DFT results

PET-OMat-S (machine-learned potential) predicts that ordered Mg$_{0.5}$Cd$_{0.5}$S (Pna2$_1$) has a formation energy of -1.04 eV/atom.

HISS predicts that a (001) film of BaMgS2 (about 9 Å thick (on the ordered crystal's own axes), with Sr for the outermost Ba) has a computed band gap of 3.93 eV.